When an In atom (with a share of the trapped electrons; neighbours O at 2.10, 2.18 and 2.20 Å; nearest metal Zn at 2.66 Å; 2.08 Å from the defect) at an O vacancy (charge 0; the missing O was bonded to 2 Ga and 1 Zn; nearest metals In at 2.1 Å, Zn at 2.1 Å, Ga at 2.2 Å, Ga at 2.9 Å and In at 3.2 Å) in amorphous form of InGaZnO4 is calculated with HSE06 on r2SCAN geometries (remark: such values missed their lab check, which had only other elements; a learned potential made the glass), the ¹¹⁵In nuclear quadrupole coupling constant (C_Q) is -302 MHz and the EFG asymmetry parameter η is 0.52.